DFT results

B2GP-PLYP-D3(BJ)//ωB97X-D3(BJ) run on gaseous B(CF3)3, name: tris(trifluoromethyl)borane (remark: not checked against measurements) finished: vertical electron affinity = 2.12 eV, adiabatic electron affinity = 2.63 eV, anion vertical detachment energy = 3.16 eV